First-principles data

Task: estimate the r2SCAN+SOC result for Ti2Ru3Sb2 [R3m].
Answer: hole eff. mass (directional harmonic avg.) 0.464 mₑ

Q: What does r²SCAN give for BiCdKCl6 [P312, no. 149] (remark: doubtful)?
A: The hole eff. mass (directional harmonic avg.) is 5.811 mₑ.

Q: What does r2SCAN+rVV10 give for Sn2PbSe2Te [P3m1, no. 156]?
A: The hole eff. mass (directional harmonic avg.) is 0.148 mₑ.

Task: estimate the r²SCAN result for MoZrO5 [C2/c, no. 15] (remark: doubtful).
Answer: hole eff. mass (directional harmonic avg.) 0.621 mₑ

Q: What does LDA give for Ca2V2O7 [C2/m] (remark: doubtful)?
A: The hole eff. mass (directional harmonic avg.) is 3.324 mₑ.

Task: estimate the MS0 result for Ga6PAs5 [C2].
Answer: hole eff. mass (directional harmonic avg.) 0.126 mₑ

Task: estimate the PBEsol result for In3YLa2Se5S [P1, no. 1].
Answer: hole eff. mass (directional harmonic avg.) 0.271 mₑ and ΔE_mix vs. C2/m La2YIn3S6 and C2/m La2YIn3Se6 -0.699 meV per atom

Task: estimate the PBEsol result for Fr2MgF4 [I4/mmm].
Answer: hole eff. mass (directional harmonic avg.) 1.937 mₑ, G_VRH 15.87 GPa, Young's modulus E in the Hill approximation 40.64 GPa, C11 63.31 GPa and C12 31.06 GPa

Task: estimate the PBEsol result for GaLiSe2 [I-42d, no. 122].
Answer: hole eff. mass (directional harmonic avg.) 0.431 mₑ, G_VRH 16.43 GPa, Young's modulus E in the Hill approximation 43.26 GPa, C11 54.53 GPa, C12 26.76 GPa and C13 34.96 GPa

Q: What does r2SCAN+D3(BJ) give for ordered Cd0.25Zn0.75Se0.5Te0.5 [Cm, no. 8]?
A: The hole eff. mass (directional harmonic avg.) is 0.285 mₑ.

Task: estimate the PBEsol result for Ag2MgSiS4 [I-42m, no. 121] (remark: doubtful).
Answer: hole eff. mass (directional harmonic avg.) 1.046 mₑ

Task: estimate the WC result for ordered Cs0.5Rb0.5MnBr3 [P-6m2, no. 187] (remark: not the ground state; doubtful).
Answer: hole eff. mass (directional harmonic avg.) 1.025 mₑ

Task: estimate the r²SCAN result for ordered Cd0.2Zn0.8S0.8Se0.2 [I-4m2, no. 119].
Answer: hole eff. mass (directional harmonic avg.) 0.388 mₑ

Task: estimate the r2SCAN+D3(BJ) result for a sheet of N2SI2 [P2_1/c, no. 14] (1L).
Answer: hole eff. mass (directional harmonic avg.) 0.799 mₑ

Q: What does r²SCAN give for Ga2ZnPo2Te2 [C2, no. 5]?
A: The hole eff. mass (directional harmonic avg.) is 0.263 mₑ and the ΔE_mix vs. Fmm2 ZnGa2Po4 and Fmm2 ZnGa2Te4 is 0.268 meV per atom.

Task: estimate the rMS-RPBEl result for ordered Cs0.5Rb0.5Na2As0.75P0.25 [Fmm2, no. 42].
Answer: hole eff. mass (directional harmonic avg.) 1.188 mₑ

Task: estimate the EV93 result for ScSeCl [Pmmn, no. 59] (remark: doubtful).
Answer: hole eff. mass (directional harmonic avg.) 0.607 mₑ

Q: What does AM05 give for BiCuRb5Sb [R3m, no. 160]?
A: The hole eff. mass (directional harmonic avg.) is 1.094 mₑ and the ΔE_mix vs. R-3m Rb5CuSb2 and R-3m Rb5CuBi2 is 0.593 meV per atom.

Q: What does TASK give for Cd4HgS2Se3 [R3m]?
A: The hole eff. mass (directional harmonic avg.) is 0.329 mₑ.

Q: What does r²SCAN give for Cs2CuAuI6 [I4/mmm]?
A: The hole eff. mass (directional harmonic avg.) is 0.381 mₑ.

Q: What does PBEsol give for ZnCa5O6 [C2/m, no. 12]?
A: The hole eff. mass (directional harmonic avg.) is 1.103 mₑ, the G_VRH is 67.21 GPa, the Young's modulus E in the Hill approximation is 170.3 GPa, the Voigt-Reuss-Hill Poisson ratio ν_VRH is 0.267 and the vL (polycrystal) is 7.377 km s⁻¹.

Task: estimate the HSE06 result for GeBi2S4 [R-3m] (remark: doubtful).
Answer: hole eff. mass (directional harmonic avg.) 0.547 mₑ

Q: What does LDA give for KGeF2I [P2_1/m, no. 11] (remark: doubtful)?
A: The hole eff. mass (directional harmonic avg.) is 0.458 mₑ.

Q: What does LDA give for TlAsS2 [P-1, no. 2]?
A: The hole eff. mass (directional harmonic avg.) is 0.528 mₑ.